First-principles data

Within r2SCAN+rVV10, C₉H₈Br₂O₃ (P2₁) is found to have an electrons per atom (filled shells, Br 4p) of 4.9 and a band centre from the valence band top (filled shells, Br 4p) of -2.64 eV.

Within r2SCAN meta-GGA, MgPt₃Zn₂ (Cmmm) is found to have an electrons per atom (filled shells, Pt 5d) of 9.3, a band centre from the Fermi level (filled shells, Pt 5d) of -3.32 eV, an electrons per atom (filled shells, Zn 3d) of 10 and a band centre from the Fermi level (filled shells, Zn 3d) of -7.36 eV.

Within r2SCAN meta-GGA, Al₂TeO₆ (P4₂/mnm) is found to have an electrons per atom (filled shells, Al 3p) of 0.7, a band centre from the valence band top (filled shells, Al 3p) of -4.66 eV, an electrons per atom (filled shells, Te 5s) of 0.7, a band centre from the valence band top (filled shells, Te 5s) of -10.42 eV, an electrons per atom (filled shells, Te 5p) of 1.3 and a band centre from the valence band top (filled shells, Te 5p) of -6.26 eV.

Within r2SCAN meta-GGA, KSbO3 (Pn-3) is found to have an electrons per atom (filled shells, K 3p) of 6.0, a band centre from the valence band top (filled shells, K 3p) of -11.39 eV, an electrons per atom (filled shells, Sb 5s) of 0.7, a band centre from the valence band top (filled shells, Sb 5s) of -7.71 eV, an electrons per atom (filled shells, Sb 5p) of 1.1 and a band centre from the valence band top (filled shells, Sb 5p) of -4.18 eV.

L10 PtZn was studied in r2SCAN meta-GGA, where its electrons per atom (filled shells, Pt 5d) equals 9.3, its band centre from the Fermi level (filled shells, Pt 5d) equals -3.48 eV, its electrons per atom (filled shells, Zn 3d) equals 10 and its band centre from the Fermi level (filled shells, Zn 3d) equals -7.52 eV.

Within r2SCAN meta-GGA, In₁₂Ga₄Ir₂O₁₅ (Pnn2) is found to have an electrons per atom (filled shells, Ga 4p) of 0.8, a band centre from the valence band top (filled shells, Ga 4p) of -4.42 eV, an electrons per atom (filled shells, Ir 5d) of 8.1, a band centre from the valence band top (filled shells, Ir 5d) of -1.80 eV, an electrons per atom (filled shells, O 2p) of 4.9 and a band centre from the valence band top (filled shells, O 2p) of -3.49 eV.

La₅Ru₂Au (I4/mcm) was studied in r2SCAN meta-GGA, where its electrons per atom (filled shells, La 5d) equals 2.2, its band centre from the Fermi level (filled shells, La 5d) equals -1.85 eV, its electrons per atom (filled shells, La 4f) equals 0.2, its band centre from the Fermi level (filled shells, La 4f) equals -1.60 eV, its electrons per atom (filled shells, Ru 4d) equals 7.4 and its band centre from the Fermi level (filled shells, Ru 4d) equals -2.05 eV.

YMg₂As₂ (P3̄m1) was studied in r2SCAN meta-GGA, where its electrons per atom (filled shells, Y 4d) equals 2.2, its electrons per atom (filled shells, As 4s) equals 1.7, its band centre from the Fermi level (filled shells, As 4s) equals -12.23 eV, its electrons per atom (filled shells, As 4p) equals 4.6 and its band centre from the Fermi level (filled shells, As 4p) equals -4.13 eV.

alpha-beryllium diiodide was studied in r2SCAN+rVV10, where its electrons per atom (filled shells, I 5p) equals 5.1 and its band centre from the valence band top (filled shells, I 5p) equals -1.66 eV.

Ca₃CeTh₂P₆ (C2/m) was studied in r2SCAN+rVV10, where its electrons per atom (filled shells, P 3p) equals 4.1 and its band centre from the valence band top (filled shells, P 3p) equals -1.32 eV.

CaLaZn₂ (Fm3̄m) was studied in r2SCAN meta-GGA, where its electrons per atom (filled shells, La 5d) equals 3.2, its band centre from the Fermi level (filled shells, La 5d) equals -1.59 eV, its electrons per atom (filled shells, La 4f) equals 0.2, its band centre from the Fermi level (filled shells, La 4f) equals -0.77 eV, its electrons per atom (filled shells, Zn 3d) equals 10 and its band centre from the Fermi level (filled shells, Zn 3d) equals -7.18 eV.

Within r2SCAN meta-GGA, Sr₄In₃Ga (Pmm2) is found to have an electrons per atom (filled shells, In 5s) of 1.4, a band centre from the Fermi level (filled shells, In 5s) of -5.22 eV, an electrons per atom (filled shells, In 5p) of 2.8, a band centre from the Fermi level (filled shells, In 5p) of -1.37 eV, an electrons per atom (filled shells, Ga 4s) of 1.5 and a band centre from the Fermi level (filled shells, Ga 4s) of -5.69 eV.

Within r2SCAN+rVV10, C₁₅H₉Br₃N₂O₄S (P1̄) is found to have an electrons per atom (filled shells, C 2p) of 2.7, a band centre from the valence band top (filled shells, C 2p) of -5.21 eV, an electrons per atom (filled shells, H 1s) of 0.6, a band centre from the valence band top (filled shells, H 1s) of -6.55 eV, an electrons per atom (filled shells, O 2p) of 4.7 and a band centre from the valence band top (filled shells, O 2p) of -3.93 eV.

MoInSn (Fddd) was studied in r2SCAN meta-GGA, where its electrons per atom (filled shells, Mo 4d) equals 5.5, its band centre from the Fermi level (filled shells, Mo 4d) equals -2.33 eV, its electrons per atom (filled shells, In 5s) equals 1.1, its band centre from the Fermi level (filled shells, In 5s) equals -5.71 eV, its electrons per atom (filled shells, In 5p) equals 1.9 and its band centre from the Fermi level (filled shells, In 5p) equals -3.55 eV.

CrPd₄Pt₃ (Immm) was studied in r2SCAN meta-GGA, where its electrons per atom (filled shells, Cr 3d) equals 4.8, its band centre from the Fermi level (filled shells, Cr 3d) equals -2.12 eV, its electrons per atom (filled shells, Pd 4d) equals 9.3, its band centre from the Fermi level (filled shells, Pd 4d) equals -2.73 eV, its electrons per atom (filled shells, Pt 5d) equals 8.9 and its band centre from the Fermi level (filled shells, Pt 5d) equals -3.37 eV.

Within r2SCAN meta-GGA, La2AgGa3Al4 (P-4m2) is found to have an electrons per atom (filled shells, La 5d) of 2.2, a band centre from the Fermi level (filled shells, La 5d) of -2.46 eV, an electrons per atom (filled shells, La 4f) of 0.2, a band centre from the Fermi level (filled shells, La 4f) of -1.65 eV, an electrons per atom (filled shells, Ag 4d) of 9.7 and a band centre from the Fermi level (filled shells, Ag 4d) of -5.78 eV.

Within r2SCAN meta-GGA, Hf₂NiGeSi (C2/m) is found to have an electrons per atom (filled shells, Hf 5d) of 3.2, a band centre from the Fermi level (filled shells, Hf 5d) of -2.69 eV, an electrons per atom (filled shells, Ni 3d) of 8.9, a band centre from the Fermi level (filled shells, Ni 3d) of -2.63 eV, an electrons per atom (filled shells, Ge 4s) of 1.2 and a band centre from the Fermi level (filled shells, Ge 4s) of -9.72 eV.

Within r2SCAN meta-GGA, Mo₂GeC (P6₃/mmc) is found to have an electrons per atom (filled shells, Mo 4d) of 5.2, a band centre from the Fermi level (filled shells, Mo 4d) of -3.71 eV, an electrons per atom (filled shells, Ge 4s) of 1.4, a band centre from the Fermi level (filled shells, Ge 4s) of -9.30 eV, an electrons per atom (filled shells, Ge 4p) of 2.7 and a band centre from the Fermi level (filled shells, Ge 4p) of -3.89 eV.

ScPd12Sn3 (P4/mmm) was studied in r2SCAN meta-GGA, where its electrons per atom (filled shells, Sn 5p) equals 2.4 and its band centre from the Fermi level (filled shells, Sn 5p) equals -4.31 eV.

Within r2SCAN meta-GGA, Mg₃Pd₇P₄ (C2/m) is found to have an electrons per atom (filled shells, Pd 4d) of 9.2, a band centre from the Fermi level (filled shells, Pd 4d) of -3.80 eV, an electrons per atom (filled shells, P 3p) of 3.9 and a band centre from the Fermi level (filled shells, P 3p) of -4.65 eV.

Within r2SCAN meta-GGA, Ti2VGa (P42/mmc) is found to have an electrons per atom (filled shells, Ga 4p) of 2.8 and a band centre from the Fermi level (filled shells, Ga 4p) of -2.56 eV.

Within r2SCAN meta-GGA, ZrRhAs (F4̄3m) is found to have an electrons per atom (filled shells, As 4p) of 3.8 and a band centre from the valence band top (filled shells, As 4p) of -3.47 eV.

Within r2SCAN meta-GGA, AgPH₂Se₄ (P1) is found to have an electrons per atom (filled shells, Ag 4d) of 9.9, a band centre from the valence band top (filled shells, Ag 4d) of -3.00 eV, an electrons per atom (filled shells, P 3p) of 3.0, an electrons per atom (filled shells, H 1s) of 0.6, a band centre from the valence band top (filled shells, H 1s) of -5.47 eV and an electrons per atom (filled shells, Se 4p) of 4.4.

Within r2SCAN meta-GGA, SmRu4B4 (I41/acd) is found to have an electrons per atom (filled shells, Sm 5d) of 2.1, a band centre from the Fermi level (filled shells, Sm 5d) of -2.94 eV, an electrons per atom (filled shells, Ru 4d) of 7.2, a band centre from the Fermi level (filled shells, Ru 4d) of -2.77 eV, an electrons per atom (filled shells, B 2p) of 2.4 and a band centre from the Fermi level (filled shells, B 2p) of -4.13 eV.